Cu2 S2 Se1 Sn1 [Cc, #9] by HSEsol → calculated least direct gap 0.70 eV, density 5.23 g/cm³, energy above competing phases -6 meV/atom
RuSn [P213] by DFT-HSE06 → calculated least direct gap 0.54 eV